First-principles data

r²SCAN+rVV10+SOC gives the (11-20) CaAuAs surface in P-6m2, #187 (15.2 Å film) a work function of 3.91 eV.
mBEEF gives Ta_Pu in PuNiGa in P31m, #157 (1 in 9) (remark: not the ground state; doubtful: it includes the strain energy of another functional's geometry) an energy of substitution of 0.89 eV.
HSE gives a vanadium dopant on a Mo site in beta-MoSi2 (1 in 9) a theoretical largest gap near EF of 0.371 eV and a theoretical HOMO-LUMO energy gap ΔEHL of 0.000 eV.
r²SCAN+D3(BJ)+SOC predicts that Hf_Ba in BaCaAu2 in P4/mmm, #123 (1 in 8) has a density of states within about 0.4 eV of the Fermi energy of 0.597 states/eV per atom.